Simulation summary

- bare W(110), surface W atom (bonded to 10 W, and to 2 Si of the adsorbate; 0.1 Å above the adsorbate-free surface's top heavy atom) beside reacted Si2H6 (split into 2 × SiH3 (on W)), coverage 0.88 per nm²: RPBE ΔSCF on r²SCAN+rVV10 geometries (remark: its lab check passed, but had no case like this; other products may be lower) core-level W 4f7/2 binding energy (from the Fermi level, calibrated to one measured line) 31.11 eV, core-level W 4f7/2 binding-energy shift (relative to the substrate's own line) -0.28 eV